{"formula": "monoclinic Mg3ZnO4", "sg": "C2/m, monoclinic", "case": "+0.8% biaxial strain in the (010) plane", "xc": "r²SCAN", "longest center-to-vertex distance in the O coordination polyhedron [Å]": 2.146, "(010) out-of-plane strain [%]": -0.400}
{"formula": "orthorhombic GaO", "sg": "Imm2, orthorhombic", "case": "+0.5% uniaxial strain along [010]", "xc": "r²SCAN", "longest center-to-vertex distance in the O coordination polyhedron [Å]": 1.897, "mean transverse normal strain [%]": -0.108}
{"formula": "monoclinic AlBiO3", "sg": "C2/m, monoclinic", "case": "+1% biaxial strain in the (001) plane", "xc": "HSE06", "longest center-to-vertex distance in the O coordination polyhedron [Å]": 2.074, "(001) out-of-plane strain [%]": -0.828}
{"formula": "PbTiO3", "sg": "P21/m", "case": "+3% biaxial strain in the (100) plane", "xc": "r²SCAN", "longest center-to-vertex distance in the O coordination polyhedron [Å]": 2.024, "(100) out-of-plane strain [%]": -2.458}
{"formula": "monoclinic NbOCl2Br", "sg": "C2/m, monoclinic", "case": "at 8 GPa", "xc": "r2SCAN+D3(BJ)", "longest center-to-vertex distance in the O coordination polyhedron [Å]": 1.889, "(V − V_0)/V_0 [%]": -19.41}
{"formula": "wolframite-type ZnWO4", "case": "-1% uniaxial strain along [010]", "xc": "HSE06", "longest center-to-vertex distance in the O coordination polyhedron [Å]": 2.130, "mean transverse normal strain [%]": 0.268}
{"formula": "orthorhombic ZrGeO4", "sg": "Cmmm, orthorhombic", "case": "-2.25% biaxial strain in the (010) plane", "xc": "r²SCAN", "longest center-to-vertex distance in the O coordination polyhedron [Å]": 2.123, "(010) out-of-plane strain [%]": 0.487}
{"formula": "β-Al2TiO5", "sg": "Cmcm, orthorhombic", "case": "-1.2% uniaxial strain along [010]", "xc": "r²SCAN", "longest center-to-vertex distance in the O coordination polyhedron [Å]": 2.141, "mean transverse normal strain [%]": 0.275}
{"formula": "MoO3-II", "sg": "P21/m", "case": "-0.75% uniaxial strain along [001]", "xc": "r2SCAN+rVV10", "longest center-to-vertex distance in the O coordination polyhedron [Å]": 1.939, "mean transverse normal strain [%]": 0.083}
{"formula": "orthorhombic Cs3TaO2S2", "sg": "Imm2, orthorhombic", "case": "at 2 GPa", "xc": "r²SCAN", "longest center-to-vertex distance in the O coordination polyhedron [Å]": 1.804, "(V − V_0)/V_0 [%]": -13.60}
{"formula": "B-Ta2O5", "case": "-1% biaxial strain in the (001) plane", "xc": "r²SCAN", "longest center-to-vertex distance in the O coordination polyhedron [Å]": 2.170, "(001) out-of-plane strain [%]": 0.791}
{"formula": "monoclinic Sr2ZnO2Br2", "sg": "C2/m, monoclinic", "case": "-0.5% biaxial strain in the (100) plane", "xc": "r²SCAN", "longest center-to-vertex distance in the O coordination polyhedron [Å]": 1.792, "(100) out-of-plane strain [%]": 0.359}